| formula | symmetry | case | method | surface formation energy [J/m²] |
|---|---|---|---|---|
| Ta2Si (ditantalum silicide) | I4/mcm | (101) facet, d_slab = 7.8 Å | PET-OMat-S (machine-learned potential) | 2.52 |